First-principles data

HSE06 ΔSCF run on amorphous InGaZnO4 capped with amorphous Al2O3, O atom (bonded to 1 N at 1.31 Å and 1 Al at 1.80 Å with an angle of 125°; bonded to the added N; 2.8 Å into the amorphous Al2O3 from the interface) at an O vacancy with added N (charge +4; spin moment 1 μB; 1.5 Å into the amorphous Al2O3 from the interface) in a stack (remark: atoms' shifts narrowly missed their lab check; one small model of the interface; the mean of any spin-split line; includes a wider rearrangement of the stack; an unsure alignment; atoms move off their sites) finished: O 1s chemical shift from the average binding energy in the bulk-like region of the amorphous Al2O3 in the absence of the defect = 2.22 eV
HSE06 ΔSCF on r²SCAN geometries run on amorphous In-Ga-Zn oxide (In:Ga:Zn = 2:3:1), O atom (neighbours Ga at 1.83 Å (which has 4 O), Ga at 1.85 Å (4 O), In at 2.27 Å (6 O); H at 2.21 Å; 2.22 Å from the defect) at interstitial H (charge -1; as H on metal; nearest metals Ga at 1.5 Å, Ga at 2.5 Å, Ga at 2.7 Å, In at 2.9 Å and In at 3.2 Å) (remark: not checked against measurements; a learned potential made the glass; usually not the lowest form at this charge; without the cell's charged background, about 0.2 eV higher per unit of positive charge) finished: core-electron binding energy shift ΔCEBE of O 1s from the O mean in the defect-free film = -0.08 eV
LAK ΔSCF on r²SCAN geometries run on amorphous Ga-Zn oxide (Ga:Zn = 1:1), hydroxyl's O at interstitial H (charge +1) (remark: a learned potential made the glass; without the cell's charged background, about 0.2 eV higher per unit of positive charge; some sites include a lasting rearrangement of the glass) finished: mean O 1s binding energy of 32 sites minus that of all O atoms in the defect-free film = 1.59 eV, minimum ΔE_B(O 1s) over 32 sites, referenced to the mean for O in the defect-free film = 0.90 eV, ΔBE(O 1s) relative to the O mean in the defect-free film (max of 32 sites) = 2.32 eV, site-averaged O 1s CLS in 2-fold gallium coordination (6 sites, site BE minus mean O BE in the defect-free film) = 1.85 eV, mean O 1s binding-energy shift of the 12 sites coordinated by 1 Ga and 1 Zn, referenced to the mean for O in the defect-free film = 1.53 eV, mean O 1s binding-energy shift of the 9 sites coordinated by 1 Ga and 2 Zn, referenced to the mean for O in the defect-free film = 1.42 eV
HSE06 ΔSCF run on HfSiO4 on Si(001), O atom (bonded to 2 Si at 1.60 to 1.68 Å with an angle of 137°; 1.6 Å from the defect's centre; 0.2 Å into the Si from the interface) at a Si dangling bond (backed by two Si and one O) (charge +1; 1.1 Å into the Si from the interface) in a stack (remark: atoms' shifts narrowly missed their lab check; one small model of the interface) finished: ΔE_B(O 1s) relative to the same atom in the defect-free system = 0.50 eV
PBEsol ΔSCF on r²SCAN geometries run on monoclinic HfO2 (P21/c), Ti on Hf's site next to interstitial F, charge -1, atom: O with 3 Hf at 2.10 to 2.19 Å and 1 Ti at 2.49 Å, 2.5 Å from the defect (remark: such values missed their lab check) finished: O 1s XPS chemical shift vs. the equivalent site in the defect-free crystal = -0.56 eV, O 1s binding energy minus its site-averaged value in the defect-free lattice = -0.32 eV
LAK ΔSCF on r²SCAN geometries run on monoclinic HfO2(001) between TaN(001) electrodes, O atom (bonded to 4 Hf at 2.12 to 2.21 Å; 2.6 Å from the defect's centre; 4.6 Å into the monoclinic HfO2(001) from the electrode's outer plane) at an O vacancy (2.0 Å into the monoclinic HfO2(001) from the electrode's outer plane) in a stack (remark: atoms' shifts narrowly missed their lab check; one small model of the interface; the stack has a lower, rebuilt form; atoms move off their sites) finished: ΔE_B(O 1s) relative to the same atom in the defect-free system = -0.05 eV
HSE06 ΔSCF run on amorphous SiO2 capped with amorphous HfO2, O atom (bonded to 1 Si at 1.61 Å and 1 Hf at 2.02 Å with an angle of 149°; 3.3 Å from the defect's centre; 0.2 Å into the amorphous SiO2 from the interface) at interstitial O (charge 0; 0.3 Å into the amorphous HfO2 from the interface) in a stack (remark: atoms' shifts narrowly missed their lab check; one small model of the interface; a lower structure may be missing) finished: ΔE_B(O 1s) relative to the same atom in the defect-free system = -0.07 eV
r²SCAN ΔSCF on HSE06 geometries run on amorphous Al2O3 capped with amorphous ZrO2, O atom (bonded to 4 Zr at 2.04 to 2.30 Å; 2.4 Å from the defect's centre; 6.0 Å into the amorphous ZrO2 from the other interface) at an O vacancy (charge +1; spin moment 1 μB; 5.7 Å into the amorphous ZrO2 from the interface) in a stack (remark: atoms' shifts narrowly missed their lab check; one small model of the interface; the mean of any spin-split line) finished: ΔE_B(O 1s) relative to the same atom in the defect-free system = 0.43 eV
r²SCAN ΔSCF on r²SCAN+rVV10 geometries run on monoclinic ZrO2(-111) hydroxylated to 4.5 bridged OH groups/nm², O atom (bonded to C, and to Zr of the surface) of intact adsorbed tBuCOOH, surface coverage 0.75 nm⁻² (remark: not checked against measurements; at best metastable, as a reacted form is lower) finished: core-level O 1s binding-energy shift (relative to O bonded to C in gaseous tBuCOOH) = -0.69 eV, initial-state part of the O 1s shift (relative to O bonded to C in gaseous tBuCOOH) = 0.77 eV, final-state (screening) part of the O 1s shift (relative to O bonded to C in gaseous tBuCOOH) = -1.46 eV
r²SCAN ΔSCF on HSE06 geometries run on SiO2/GaN system (polar GaN orientations), O atom (bonded to 1 Si at 1.59 Å and 1 Ga at 1.79 Å with an angle of 121°; 3.0 Å from the defect's centre; 1.3 Å into the amorphous SiO2 from the interface at the N face (000-1) of GaN) at an N dangling bond (backed by three Ga) with O in place of the N (charge 0; 1.0 Å into the GaN from the interface at the N face (000-1) of GaN) in a stack (remark: atoms' shifts narrowly missed their lab check; one small model of the interface) finished: O 1s chemical shift from the average binding energy in the bulk-like region of the amorphous SiO2 in the absence of the defect = -1.26 eV
r²SCAN ΔSCF run on alpha-quartz GeO2 (P3121, No. 152), yttrium atom occupying a germanium lattice site next to a vacancy on the oxygen sublattice (Y_Ge–V_O), charge +1, atom: O with 3 Ge at 1.89 to 1.93 Å, 1.9 Å from the defect (remark: such values missed their lab check) finished: ΔE_B(O 1s) relative to the perfect crystal = 2.33 eV, O 1s BE shift due to initial-state effects, relative to the perfect lattice = 2.68 eV, screening contribution to the O 1s binding-energy shift with respect to the pristine crystal = -0.35 eV
PBEsol ΔSCF on r²SCAN+rVV10 geometries run on bare, unpassivated (100) MgO, O atom (bonded to C, and to Mg of the surface; one of 2 alike) of intact adsorbed Mo(CO)6, surface coverage 0.71 nm⁻² (remark: not checked against measurements; a bond of the surface opens) finished: ΔE_B(O 1s) vs. O bonded to C in gas-phase molybdenum hexacarbonyl = -2.29 eV